Computed values

| crystal | symmetry | system | method | wavenumber of the lowest-lying optical phonon at the Brillouin zone centre (negative if imaginary) [cm⁻¹] |
|---|---|---|---|---|
| Hf2WAl3 | R-3m | +3% strain applied along the [0001] axis | HISS | 110.7 |